Simulation summary

Within r²SCAN+rVV10 with HSE06 band edges, arsenene on PtTe2 (remark: this method failed a lab check: barrier for holes) is found to have a valence band offset (bottom layer relative to the top layer) of 1.17 eV. a film of Tb on SiGe (001) was studied in DFT-r2SCAN, where its interface energy E_int equals -2.17 J m⁻². Within r²SCAN+rVV10, TaFeTe4 in bilayer form (remark: this method failed a lab check: work of separation) is found to have an energy per unit area required to separate the layers of 0.362 J m⁻². Within r²SCAN+rVV10, Fm-3m KBr(100) on Cmc21 Si2N2O(010) is found to have a work per unit area to separate the interface into two free surfaces of 1.34 J m⁻², a shortest interfacial contact distance of 2.34 angstrom and an interface dipole potential of -1.25 eV.